We ran DFT-PBEsol on intermetallic NiCu2Al2 [Cm] (remark: without LO-TO splitting) and found that its top optical phonon is 383 cm-1.
We ran DFT-r2SCAN on Ge substituting for N (site 1 of 4) in Sc6AlN7 [R-3m] (4.76% Ge) (remark: doubtful: the moment doesn't fit the electron count, so bands are partly filled on this k-mesh) and found that its net spin moment of the cell is 0.814 μB and its largest spin moment on one atom is 0.233 μB.